Relaxed structures from a DFT study of these cases:
- a C dangling bond (backed by three C, a C on a Si site of the top layer) with added NH2 near the interface of SiO2 on the polar faces of 4H-SiC (model 4)
- a C dangling bond (backed by three C, a C on a Si site of the top layer) near the interface of SiO2 on the polar faces of 4H-SiC (model 4)

They can include metastable forms and reference structures, such as a clean host or a free molecule. Learned potentials proposed many of the starting structures, and made any amorphous part.

A periodic cell (C92H9NO62Si118), relaxed in r2SCAN:
282
Lattice="11.0972 0 0 -0.4268 11.089 0 -0.2095 -0.4619 25.8273" pbc="T T T"
C 8.883 4.114 0.645
C 10.21 9.209 0.553
C 1.644 0.387 0.707
C 9.736 1.117 0.716
C 6.711 1.912 0.685
C 0.761 3.324 0.708
C 7.174 9.958 0.686
C 4.179 10.66 0.739
C 3.767 2.569 0.826
C 5.919 4.71 0.809
C 2.945 5.528 0.775
C -0.046 6.273 0.759
C 8.043 7.027 0.789
C 5.069 7.731 0.824
C 2.18 8.555 0.762
Si 6.313 0.146 1.255
Si 0.349 1.602 1.342
Si 8.449 2.366 1.297
Si 10.592 4.563 1.34
Si 1.678 6.782 1.302
Si 9.767 7.515 1.307
Si 0.802 9.741 1.308
Si 8.918 10.454 1.258
Si 3.347 0.836 1.373
Si 2.478 3.812 1.353
Si 7.626 5.299 1.371
Si 4.643 6.001 1.361
Si 6.768 8.233 1.382
Si 5.444 3.051 1.514
Si 3.84 8.966 1.512
C 6.348 0.124 3.194
C 0.362 1.594 3.231
C 8.469 2.345 3.211
C 10.601 4.553 3.234
C 1.661 6.786 3.217
C 9.763 7.52 3.216
C 0.794 9.721 3.212
C 8.911 10.457 3.182
C 3.353 0.842 3.263
C 5.475 3.055 3.347
C 2.489 3.808 3.253
C 7.623 5.29 3.261
C 4.654 6.013 3.263
C 6.774 8.252 3.265
C 3.808 8.982 3.345
Si 9.749 1.1 3.839
Si -0.055 6.287 3.845
Si 10.182 9.235 3.847
Si 7.201 9.982 3.846
Si 1.64 0.358 3.864
Si 6.778 1.829 3.884
Si 3.757 2.569 3.908
Si 0.781 3.32 3.867
Si 8.902 4.057 3.871
Si 5.923 4.794 3.909
Si 2.93 5.538 3.862
Si 8.06 7.02 3.871
Si 5.083 7.738 3.913
Si 2.074 8.494 3.881
Si 4.227 10.722 3.893
C 9.749 1.1 5.74
C 2.927 5.539 5.75
C -0.06 6.28 5.739
C 10.18 9.239 5.741
C 7.198 9.981 5.745
C 1.643 0.361 5.753
C 6.777 1.833 5.772
C 3.772 2.574 5.782
C 0.783 3.317 5.752
C 8.903 4.052 5.76
C 5.923 4.795 5.783
C 8.053 7.016 5.76
C 5.072 7.75 5.785
C 2.069 8.498 5.762
C 4.22 10.72 5.774
Si 8.052 0.606 6.402
Si 5.067 1.348 6.412
Si 2.063 2.091 6.393
Si 10.179 2.82 6.395
Si 7.202 3.56 6.408
Si 4.207 4.304 6.39
Si 1.217 5.044 6.374
Si 9.331 5.78 6.384
Si 6.346 6.52 6.407
Si 3.354 7.262 6.391
Si 0.36 8.005 6.383
Si 8.473 8.747 6.382
Si 5.497 9.484 6.404
Si 2.505 10.225 6.39
Si 10.603 10.963 6.38
C -0.065 -0.119 8.275
C 8.049 0.608 8.301
C 5.068 1.345 8.306
C 2.067 2.1 8.28
C 10.179 2.819 8.3
C 7.203 3.56 8.306
C 4.211 4.3 8.27
C 1.217 5.043 8.261
C 9.324 5.779 8.276
C 6.333 6.52 8.29
C 3.353 7.261 8.278
C 0.358 8.007 8.277
C 8.468 8.747 8.278
C 5.494 9.485 8.304
C 2.505 10.227 8.282
Si 1.649 0.378 8.892
Si 9.748 1.094 8.938
Si 6.774 1.839 8.942
Si 3.78 2.58 8.899
Si 0.788 3.331 8.918
Si 8.912 4.058 8.934
Si 5.912 4.79 8.909
Si 2.928 5.524 8.883
Si -0.062 6.268 8.886
Si 8.038 7.014 8.893
Si 5.056 7.759 8.918
Si 2.075 8.497 8.893
Si 10.174 9.25 8.895
Si 7.201 9.978 8.938
Si 4.21 10.708 8.938
C 1.653 0.39 10.762
C 9.74 1.091 10.846
C 6.773 1.841 10.84
C 3.783 2.575 10.771
C 0.786 3.339 10.816
C 8.915 4.063 10.839
C 5.905 4.785 10.792
C 2.931 5.51 10.751
C -0.058 6.268 10.759
C 8.031 7.014 10.762
C 5.051 7.762 10.812
C 2.073 8.493 10.77
C 10.178 9.255 10.774
C 7.2 9.981 10.844
C 4.206 10.703 10.845
Si 9.755 7.512 11.332
Si 3.358 0.876 11.43
Si 0.359 1.606 11.414
Si 5.465 3.059 11.44
Si 2.517 3.784 11.43
Si 7.606 5.288 11.415
Si 4.618 6.026 11.395
Si 1.66 6.747 11.356
Si 6.768 8.253 11.434
Si 0.803 9.754 11.36
Si 6.343 0.12 11.492
Si 8.476 2.344 11.492
Si 10.62 4.581 11.495
Si 3.753 8.972 11.478
Si 8.906 10.445 11.518
C 9.749 7.51 13.15
C 1.693 6.696 13.199
C 0.842 9.802 13.205
C 3.396 1.015 13.342
C 0.34 1.612 13.272
C 5.321 3.014 13.35
C 2.626 3.667 13.337
C 7.568 5.277 13.3
C 4.598 6.029 13.267
C 6.775 8.246 13.328
C 6.339 0.122 13.4
C 8.457 2.358 13.414
C 3.731 8.967 13.442
C 10.644 4.608 13.501
C 8.913 10.413 13.547
C 3.817 2.53 13.833
Si 8.097 7.018 13.825
Si 1.656 0.421 13.866
Si 5.816 4.781 13.886
Si 2.928 5.461 13.879
Si -0.001 6.478 13.94
Si 5.082 7.709 13.93
Si 1.901 8.425 13.93
Si 10.345 9.105 13.946
Si 9.766 1.107 14
Si 6.726 1.862 14.031
Si 0.851 3.287 13.967
Si 8.861 4.111 14.025
Si 4.178 10.74 13.986
Si 7.131 9.94 14.078
C 0.38 8.014 15.158
N 3.961 2.407 15.252
O 8.427 6.984 15.439
O 1.481 0.463 15.52
O 5.65 4.906 15.524
O 2.816 5.454 15.516
O 5.36 7.507 15.549
O 10.025 1.199 15.638
O 0.843 3.024 15.617
O 4.21 10.548 15.618
O 6.978 1.939 15.655
H 3.131 2.076 15.721
H 4.293 3.252 15.692
O 8.607 4.354 15.652
O 6.765 9.871 15.711
Si 0.429 1.539 16.179
H 0.383 8.072 16.239
Si 8.453 5.749 16.495
Si 5.606 6.216 16.512
Si 5.429 10.19 16.622
Si 2.894 5.51 17.126
Si 6.723 1.847 17.243
O 7.038 6.023 17.3
O 9.778 5.75 17.41
O 1.441 6.105 17.545
O 4.304 6.275 17.484
O 6.158 0.381 17.554
O 5.597 2.934 17.636
O 0.549 1.461 17.765
O 4.895 9.17 17.788
O 3.21 4.11 17.889
O 8.025 1.954 18.222
Si -0.03 6.219 18.244
O -0.355 7.775 18.581
Si 4.482 3.456 18.677
Si 0.234 0.886 19.238
O 10.493 10.393 19.157
Si 4.583 9.62 19.327
O 3.922 -0.275 19.453
O 3.77 2.275 19.468
O 0.045 5.249 19.56
Si -0.019 8.961 19.628
O 5.353 4.352 19.729
O 10.121 1.795 19.83
Si 8.497 1.963 19.786
O 1.583 9.013 19.766
O 5.951 10.035 20.022
O 1.591 0.955 20.119
Si 3.21 0.969 20.186
O 2.254 6.476 20.236
O 4.034 8.372 20.213
O 7.9 3.379 20.358
Si 2.53 8.028 20.634
O 7.975 0.766 20.763
Si 1.088 5.461 20.762
Si 6.432 3.892 20.865
O 8.243 9.264 20.936
O 10.576 8.495 21.098
Si 7.069 10.351 21.1
O 1.818 4.159 21.4
O 5.808 2.588 21.587
O 8.58 6.744 21.729
O 3.649 1.08 21.754
Si 9.151 8.258 21.801
O 6.553 5.127 21.896
O 0.397 6.179 22.039
O 2.143 8.216 22.213
Si 4.575 2.157 22.518
O 6.558 10.073 22.616
Si 7.498 6.103 22.759
O 3.793 3.51 22.948
Si 2.45 4.372 22.899
Si 1.391 7.025 23.038
O 2.617 5.952 23.303
O 6.639 7.374 23.38
O 9.183 8.563 23.407
Si 6.25 8.941 23.739
O 5.206 1.537 23.884
O 8.25 5.177 23.9
O 4.641 9.027 23.949
O 7.653 2.55 24.046
O 2.97 -0.349 24.14
O 0.999 1.43 24.106
O 10.122 3.248 24.091
O 1.474 3.925 24.081
O -0.02 10.058 24.073
O 0.327 7.466 24.179
Si 10.371 8.68 24.516
Si 8.656 3.727 24.581
Si 1.473 0.001 24.678
Si 0.475 2.843 24.69
Si 6.272 2.273 24.86
Si 3.467 9.622 24.874
O 7.041 9.459 25.059
O 5.74 3.833 25.216
O 2.453 8.324 25.198
H 9.532 0.665 25.444
H 2.772 5.076 25.512
H -0.26 5.794 25.491
H 7.794 6.566 25.526
H 3.623 2.119 25.56
H 4.802 7.274 25.558

A periodic cell (C92H9NO62Si118, charge +1, net moment 1 μB), relaxed in r2SCAN:
282
Lattice="11.0972 0 0 -0.4268 11.089 0 -0.2095 -0.4619 25.8273" pbc="T T T"
C 8.885 4.118 0.643
C 10.213 9.212 0.552
C 1.646 0.391 0.706
C 9.738 1.121 0.715
C 6.714 1.916 0.686
C 0.762 3.327 0.708
C 7.177 9.961 0.679
C 4.182 10.664 0.738
C 3.769 2.573 0.825
C 5.922 4.713 0.805
C 2.947 5.532 0.774
C -0.044 6.277 0.758
C 8.046 7.031 0.787
C 5.071 7.734 0.822
C 2.184 8.559 0.759
Si 6.315 0.153 1.252
Si 0.351 1.607 1.339
Si 8.451 2.371 1.294
Si 2.478 3.816 1.35
Si 10.593 4.567 1.337
Si 1.679 6.787 1.299
Si 9.77 7.52 1.305
Si 0.803 9.747 1.305
Si 8.921 10.459 1.254
Si 3.348 0.84 1.37
Si 7.629 5.304 1.368
Si 4.644 6.006 1.359
Si 6.77 8.238 1.378
Si 5.444 3.055 1.512
Si 3.842 8.972 1.51
C 6.351 0.127 3.194
C 0.365 1.597 3.231
C 8.473 2.348 3.21
C 10.604 4.556 3.233
C 1.663 6.789 3.216
C 9.766 7.523 3.215
C 0.797 9.724 3.211
C 8.914 10.461 3.18
C 3.356 0.845 3.262
C 5.478 3.058 3.347
C 2.491 3.812 3.252
C 7.626 5.293 3.26
C 4.657 6.016 3.261
C 6.777 8.256 3.264
C 3.811 8.985 3.345
Si 9.752 1.102 3.837
Si -0.051 6.289 3.844
Si 10.186 9.237 3.845
Si 7.205 9.984 3.844
Si 1.644 0.36 3.862
Si 6.782 1.831 3.881
Si 3.761 2.572 3.906
Si 0.785 3.323 3.865
Si 8.906 4.06 3.869
Si 5.927 4.796 3.907
Si 2.934 5.54 3.86
Si 8.064 7.023 3.87
Si 5.088 7.741 3.911
Si 2.078 8.496 3.879
Si 4.231 10.725 3.891
C 9.752 1.103 5.74
C 2.93 5.543 5.749
C -0.058 6.283 5.74
C 10.183 9.242 5.741
C 7.201 9.985 5.746
C 1.645 0.364 5.753
C 6.78 1.837 5.773
C 3.775 2.577 5.782
C 0.786 3.32 5.752
C 8.905 4.056 5.76
C 5.926 4.799 5.783
C 8.056 7.02 5.76
C 5.075 7.754 5.785
C 2.072 8.502 5.763
C 4.223 10.724 5.775
Si 8.056 0.609 6.402
Si 5.071 1.351 6.411
Si 2.066 2.093 6.392
Si 10.182 2.822 6.394
Si 7.206 3.562 6.407
Si 4.211 4.307 6.388
Si 1.22 5.046 6.373
Si 9.335 5.782 6.383
Si 6.35 6.522 6.407
Si 3.358 7.265 6.39
Si 0.364 8.008 6.383
Si 8.477 8.749 6.382
Si 5.501 9.487 6.404
Si 2.508 10.228 6.389
Si 10.607 10.966 6.38
C -0.062 -0.115 8.277
C 8.051 0.611 8.303
C 5.071 1.348 8.308
C 2.069 2.103 8.28
C 10.181 2.822 8.301
C 7.205 3.564 8.307
C 4.213 4.303 8.27
C 1.219 5.046 8.261
C 9.327 5.782 8.277
C 6.335 6.524 8.292
C 3.356 7.265 8.279
C 0.361 8.01 8.279
C 8.471 8.75 8.28
C 5.497 9.488 8.306
C 2.508 10.23 8.283
Si 1.651 0.382 8.892
Si 9.75 1.097 8.938
Si 6.776 1.843 8.942
Si 3.781 2.585 8.896
Si 0.789 3.335 8.916
Si 8.914 4.062 8.934
Si 5.913 4.795 8.909
Si 2.93 5.529 8.882
Si -0.061 6.272 8.886
Si 8.04 7.018 8.893
Si 5.058 7.763 8.919
Si 2.077 8.501 8.894
Si 10.177 9.253 8.896
Si 7.204 9.981 8.939
Si 4.211 10.712 8.938
C 1.658 0.393 10.765
C 9.743 1.092 10.848
C 6.776 1.844 10.843
C 3.786 2.578 10.772
C 0.786 3.342 10.816
C 8.918 4.066 10.841
C 5.907 4.787 10.795
C 2.934 5.515 10.751
C -0.055 6.271 10.761
C 8.034 7.015 10.764
C 5.055 7.765 10.815
C 2.077 8.496 10.773
C 10.182 9.258 10.777
C 7.205 9.982 10.844
C 4.21 10.705 10.849
Si 9.757 7.515 11.335
Si 3.361 0.881 11.43
Si 0.36 1.609 11.416
Si 5.465 3.063 11.441
Si 2.516 3.792 11.426
Si 7.608 5.291 11.419
Si 4.62 6.03 11.398
Si 1.661 6.752 11.36
Si 6.771 8.255 11.437
Si 0.805 9.757 11.365
Si 6.347 0.122 11.492
Si 8.48 2.348 11.495
Si 10.621 4.587 11.499
Si 3.756 8.974 11.483
Si 8.909 10.447 11.521
C 1.695 6.701 13.202
C 9.752 7.511 13.153
C 0.848 9.805 13.211
C 3.406 1.012 13.347
C 0.346 1.614 13.274
C 2.607 3.689 13.328
C 7.569 5.277 13.303
C 4.6 6.029 13.269
C 6.78 8.245 13.329
C 6.347 0.122 13.397
C 8.467 2.358 13.417
C 5.33 3.01 13.355
C 10.643 4.612 13.503
C 3.736 8.965 13.451
C 8.917 10.413 13.549
C 3.846 2.504 13.844
Si 8.102 7.016 13.834
Si 1.66 0.422 13.873
Si 5.821 4.783 13.896
Si 2.932 5.468 13.889
Si 0.004 6.479 13.949
Si 5.091 7.705 13.938
Si 1.905 8.426 13.941
Si 9.776 1.104 14.008
Si 6.745 1.855 14.031
Si 0.848 3.289 13.975
Si 8.864 4.112 14.033
Si 10.351 9.103 13.953
Si 4.193 10.731 13.987
Si 7.138 9.935 14.083
N 3.922 2.44 15.244
C 0.384 8.014 15.165
O 8.432 6.978 15.444
O 1.504 0.483 15.526
O 5.638 4.895 15.53
O 2.816 5.453 15.52
O 10.038 1.195 15.642
O 0.844 3.031 15.621
O 5.368 7.497 15.552
O 4.224 10.595 15.623
O 6.955 1.939 15.655
H 3.188 1.963 15.743
H 4.344 3.215 15.732
O 8.603 4.349 15.655
O 6.762 9.866 15.709
Si 0.437 1.547 16.193
H 0.385 8.069 16.246
Si 8.455 5.744 16.504
Si 5.603 6.208 16.522
Si 5.436 10.196 16.632
Si 2.89 5.509 17.135
Si 6.729 1.851 17.254
O 7.037 6.013 17.301
O 9.781 5.741 17.411
O 1.436 6.101 17.544
O 4.3 6.275 17.488
O 6.192 0.375 17.566
O 5.568 2.911 17.62
O 0.56 1.464 17.774
O 4.882 9.175 17.781
O 3.211 4.105 17.885
O 8.029 1.988 18.222
Si -0.032 6.215 18.253
O -0.359 7.772 18.578
Si 4.477 3.45 18.684
Si 0.236 0.882 19.247
O 10.493 10.391 19.151
Si 4.58 9.614 19.329
O 3.927 -0.273 19.455
O 3.76 2.276 19.477
O 0.042 5.243 19.564
Si -0.02 8.959 19.626
O 5.367 4.343 19.717
O 10.122 1.794 19.831
Si 8.501 1.971 19.792
O 1.583 9.01 19.758
O 5.956 10.016 20.014
O 1.591 0.946 20.129
Si 3.209 0.964 20.196
O 2.247 6.472 20.234
O 4.03 8.364 20.207
O 7.908 3.384 20.372
Si 2.525 8.024 20.631
O 7.963 0.767 20.748
Si 1.085 5.456 20.767
Si 6.436 3.893 20.869
O 8.253 9.274 20.936
O 10.58 8.49 21.096
Si 7.07 10.35 21.093
O 1.819 4.156 21.404
O 5.808 2.589 21.586
O 8.575 6.748 21.724
O 3.652 1.076 21.761
Si 9.153 8.258 21.798
O 6.547 5.131 21.897
O 0.395 6.175 22.044
O 2.14 8.216 22.21
Si 4.577 2.158 22.519
O 6.557 10.076 22.61
Si 7.495 6.107 22.756
Si 2.455 4.373 22.901
O 3.797 3.511 22.951
Si 1.392 7.024 23.036
O 2.62 5.954 23.303
O 6.64 7.378 23.383
O 9.185 8.561 23.406
Si 6.251 8.945 23.734
O 5.208 1.538 23.887
O 8.248 5.182 23.899
O 7.657 2.553 24.046
O 4.644 9.03 23.951
O 2.972 -0.344 24.14
O 0.997 1.433 24.105
O 10.126 3.257 24.091
O 1.483 3.928 24.088
O -0.019 10.06 24.072
O 0.333 7.467 24.182
Si 10.375 8.68 24.51
Si 8.658 3.734 24.575
Si 1.474 0.005 24.674
Si 0.477 2.848 24.686
Si 6.275 2.277 24.856
Si 3.469 9.627 24.87
O 7.042 9.468 25.056
O 5.744 3.838 25.217
O 2.455 8.33 25.201
H 9.535 0.67 25.442
H 2.774 5.081 25.511
H -0.257 5.798 25.49
H 7.798 6.569 25.524
H 3.626 2.123 25.559
H 4.803 7.279 25.557

A periodic cell (C92H9NO62Si118, charge +2), relaxed in r2SCAN:
282
Lattice="11.0972 0 0 -0.4268 11.089 0 -0.2095 -0.4619 25.8273" pbc="T T T"
C 8.881 4.122 0.641
C 10.21 9.216 0.551
C 1.642 0.395 0.705
C 9.734 1.126 0.714
C 6.71 1.92 0.686
C 0.758 3.331 0.707
C 7.174 9.964 0.676
C 4.179 10.669 0.737
C 3.765 2.577 0.824
C 5.918 4.716 0.801
C 2.944 5.536 0.773
C -0.048 6.28 0.757
C 8.043 7.035 0.785
C 5.067 7.739 0.822
C 2.182 8.563 0.756
Si 6.311 0.158 1.25
Si 0.347 1.611 1.337
Si 8.447 2.376 1.293
Si 2.472 3.82 1.348
Si 10.588 4.571 1.335
Si 1.674 6.792 1.296
Si 9.765 7.525 1.303
Si 0.798 9.752 1.304
Si 8.918 10.463 1.251
Si 3.343 0.845 1.368
Si 7.625 5.309 1.365
Si 4.639 6.011 1.357
Si 6.766 8.242 1.377
Si 5.439 3.058 1.51
Si 3.839 8.978 1.51
C 6.348 0.131 3.194
C 0.361 1.601 3.23
C 8.469 2.352 3.211
C 10.6 4.561 3.233
C 1.659 6.794 3.215
C 9.761 7.527 3.214
C 0.793 9.729 3.21
C 8.91 10.465 3.179
C 3.353 0.849 3.262
C 5.474 3.063 3.347
C 2.487 3.816 3.252
C 7.621 5.298 3.259
C 4.654 6.021 3.26
C 6.774 8.26 3.262
C 3.808 8.99 3.346
Si 9.749 1.105 3.834
Si -0.055 6.293 3.84
Si 10.182 9.241 3.843
Si 7.202 9.988 3.843
Si 1.641 0.365 3.86
Si 6.778 1.835 3.88
Si 3.757 2.576 3.904
Si 0.78 3.326 3.862
Si 8.902 4.064 3.866
Si 5.924 4.8 3.905
Si 2.93 5.544 3.857
Si 8.06 7.027 3.867
Si 5.086 7.744 3.908
Si 2.074 8.501 3.877
Si 4.228 10.73 3.89
C 9.748 1.105 5.74
C 2.926 5.548 5.749
C -0.063 6.289 5.738
C 10.18 9.248 5.742
C 7.199 9.988 5.748
C 1.642 0.37 5.754
C 6.775 1.84 5.776
C 3.771 2.582 5.783
C 0.781 3.324 5.752
C 8.899 4.061 5.758
C 5.921 4.803 5.784
C 8.051 7.023 5.761
C 5.073 7.758 5.785
C 2.068 8.508 5.762
C 4.221 10.729 5.779
Si 8.053 0.612 6.399
Si 5.065 1.358 6.412
Si 2.062 2.098 6.388
Si 10.175 2.826 6.385
Si 7.201 3.566 6.404
Si 4.206 4.312 6.384
Si 1.214 5.052 6.364
Si 9.33 5.787 6.378
Si 6.346 6.525 6.405
Si 3.355 7.273 6.382
Si 0.36 8.013 6.378
Si 8.475 8.752 6.379
Si 5.499 9.491 6.4
Si 2.505 10.234 6.386
Si 10.605 10.97 6.378
C -0.06 -0.11 8.283
C 8.049 0.612 8.304
C 5.064 1.356 8.322
C 2.064 2.11 8.283
C 10.169 2.825 8.293
C 7.198 3.565 8.308
C 4.207 4.309 8.273
C 1.213 5.053 8.255
C 9.323 5.784 8.276
C 6.331 6.523 8.298
C 3.354 7.278 8.273
C 0.36 8.015 8.278
C 8.473 8.75 8.282
C 5.497 9.491 8.307
C 2.507 10.239 8.285
Si 1.654 0.389 8.895
Si 9.749 1.1 8.932
Si 6.775 1.844 8.938
Si 3.77 2.597 8.899
Si 0.774 3.34 8.893
Si 8.905 4.065 8.925
Si 5.907 4.792 8.91
Si 2.924 5.545 8.861
Si -0.066 6.278 8.876
Si 8.039 7.017 8.89
Si 5.056 7.765 8.914
Si 2.075 8.51 8.887
Si 10.179 9.257 8.893
Si 7.206 9.979 8.931
Si 4.212 10.713 8.934
C 2.926 5.547 10.729
C 1.67 0.406 10.784
C 9.747 1.094 10.848
C 6.777 1.838 10.847
C 3.767 2.599 10.806
C 0.752 3.348 10.789
C 8.903 4.068 10.839
C 5.895 4.776 10.812
C -0.063 6.28 10.758
C 8.031 7.011 10.767
C 5.054 7.762 10.817
C 2.075 8.513 10.774
C 10.189 9.264 10.782
C 7.213 9.975 10.841
C 4.219 10.706 10.852
Si 1.647 6.775 11.344
Si 9.752 7.522 11.332
Si 3.383 0.884 11.432
Si 0.364 1.62 11.409
Si 5.465 3.045 11.444
Si 2.458 3.848 11.383
Si 7.597 5.288 11.42
Si 4.612 6.026 11.393
Si 6.774 8.248 11.431
Si 0.81 9.771 11.372
Si 6.364 0.109 11.481
Si 8.487 2.346 11.485
Si 10.598 4.599 11.481
Si 3.759 8.97 11.474
Si 8.915 10.447 11.512
C 2.286 3.993 13.22
C 1.662 6.758 13.191
C 9.741 7.528 13.153
C 0.86 9.84 13.228
C 0.373 1.631 13.277
C 7.54 5.265 13.311
C 4.591 6.003 13.271
C 6.784 8.229 13.327
C 6.384 0.09 13.393
C 3.492 0.969 13.371
C 8.507 2.348 13.417
C 5.378 2.935 13.385
C 10.58 4.65 13.495
C 3.747 8.931 13.456
C 8.933 10.411 13.549
Si 8.1 7.005 13.838
Si 1.692 0.45 13.896
Si 5.805 4.758 13.926
Si 2.9 5.566 13.91
Si 5.107 7.676 13.94
Si 9.81 1.09 14.01
Si 6.84 1.797 14.037
C 4.184 2.189 13.969
Si 0.753 3.331 13.991
Si 8.833 4.111 14.041
Si -0.017 6.503 13.954
Si 1.901 8.461 13.958
Si 10.354 9.115 13.954
Si 4.258 10.645 13.991
Si 7.167 9.905 14.083
N 3.943 2.408 15.243
C 0.377 8.027 15.172
O 8.439 6.957 15.445
O 1.57 0.556 15.546
O 2.817 5.487 15.53
O 10.074 1.174 15.643
O 0.814 3.072 15.627
O 5.606 4.86 15.555
O 5.38 7.466 15.551
O 4.269 10.6 15.627
H 3.281 1.829 15.746
O 6.962 1.912 15.659
O 8.582 4.33 15.662
O 6.786 9.832 15.706
H 4.467 3.099 15.77
Si 0.453 1.577 16.214
H 0.369 8.082 16.254
Si 8.456 5.729 16.514
Si 5.596 6.189 16.542
Si 5.475 10.168 16.647
Si 2.888 5.511 17.15
Si 6.758 1.827 17.27
O 7.034 5.993 17.303
O 9.785 5.724 17.407
O 4.295 6.281 17.506
O 6.26 0.339 17.576
O 5.543 2.846 17.593
O 1.43 6.085 17.554
O 0.572 1.486 17.79
O 3.234 4.084 17.843
O 4.891 9.157 17.782
O 8.046 2.013 18.23
Si -0.038 6.208 18.265
O -0.362 7.769 18.565
Si 4.481 3.425 18.676
O 10.496 10.39 19.133
Si 0.241 0.877 19.258
Si 4.58 9.602 19.334
O 3.937 -0.273 19.435
O 3.739 2.276 19.477
O 0.026 5.24 19.575
Si -0.023 8.957 19.618
O 5.395 4.32 19.679
O 1.58 9.007 19.749
O 10.13 1.789 19.843
Si 8.512 1.976 19.809
O 5.955 10.004 20.017
O 1.595 0.925 20.137
Si 3.214 0.951 20.198
O 2.231 6.468 20.232
O 4.021 8.356 20.206
O 7.922 3.387 20.387
Si 2.515 8.02 20.631
O 7.957 0.765 20.74
Si 1.071 5.453 20.778
Si 6.441 3.892 20.867
O 8.257 9.279 20.934
O 10.576 8.483 21.084
Si 7.069 10.347 21.095
O 1.809 4.153 21.407
O 5.803 2.59 21.576
O 8.566 6.749 21.716
O 3.667 1.06 21.756
Si 9.151 8.256 21.795
O 6.535 5.138 21.884
O 0.386 6.175 22.053
O 2.131 8.215 22.208
Si 4.579 2.154 22.516
O 6.556 10.078 22.61
Si 7.486 6.11 22.749
O 3.792 3.503 22.944
Si 2.453 4.371 22.902
Si 1.389 7.023 23.04
O 2.62 5.954 23.3
O 6.635 7.38 23.38
O 9.186 8.557 23.402
Si 6.247 8.947 23.732
O 5.21 1.538 23.884
O 8.237 5.183 23.892
O 7.655 2.554 24.044
O 4.64 9.033 23.95
O 2.968 -0.339 24.139
O 0.99 1.436 24.104
O 10.124 3.266 24.089
O 1.485 3.931 24.094
O -0.023 10.062 24.07
O 0.335 7.468 24.189
Si 10.373 8.681 24.508
Si 8.654 3.739 24.57
Si 1.468 0.009 24.67
Si 0.474 2.852 24.684
Si 6.274 2.279 24.855
Si 3.466 9.633 24.868
O 7.038 9.47 25.055
O 5.741 3.84 25.216
O 2.452 8.334 25.201
H 9.531 0.675 25.441
H 2.77 5.085 25.51
H -0.262 5.802 25.489
H 7.795 6.572 25.521
H 3.621 2.128 25.557
H 4.798 7.284 25.556
